Computed values

When the addition Ta((CH₃)₃CN)(N(CH₃)₂)3(g) + SiH₂Cl₂(g) → Ta(SiH₂ClNC(CH₃)₃)(N(CH₃)₂)3Cl(g) is calculated with r2SCAN-D4//ωB97X-D3(BJ) (remark: not checked against measurements), the relative enthalpy ΔH of the singlet TS in step 1 of 2 at 298 K (separated reactants as zero) is -2.8 kJ mol⁻¹. We ran LAK on r2SCAN geometries on an O vacancy with one H 2.4 Å away (charge 0; as H on metal; the missing O was bonded to 2 In and 1 Zn; the metals nearest to the vacant site are In at 1.8 Å, Zn at 1.8 Å, In at 2.4 Å, In at 3.1 Å and Zn at 3.7 Å) in amorphous In-Zn oxide (In:Zn = 1:2) (remark: not checked against measurements; a learned potential made the glass; this form is never the stable one in HSE06) and found that its square root of the second central moment of the full EPR spectrum due to In, Ga and H hyperfine interactions is 279.1 mT, its residual In, Ga and H hyperfine-induced ESR width without the dominant nucleus (SD of the full spectrum about its centre) is 3.6 mT and its unpaired-spin participation ratio relative to the cell size (about 160 atoms) is 0.057.